- bare m-HfO₂(001) surface, surface Hf atom (bonded to 4 O, and to 2 O of the adsorbate; 0.8 Å below the adsorbate-free surface's top heavy atom) beside reacted H2O2 (split into HO2 (on Hf) and H (on O)), adsorption density 0.95 nm⁻²: r2SCAN on r2SCAN+rVV10 geometries (remark: the surface is metastable, as it has a lower form; other products may be lower) Hf Bader charge (ground state) 2.57 e, Q_Bader of Hf (final state, incl. core-hole charge) 2.71 e